Crystal, Symmetry, Theory, avg. distance from Ru to its 8 NNs [Å], avg. distance from Ni to its 8 NNs [Å]
monoclinic Nb₈NiRu₃, C2/m, r2SCAN meta-GGA, 2.748, 2.734
Sc6NiRu2Ir3, C2/m, r2SCAN meta-GGA, 2.764, 2.773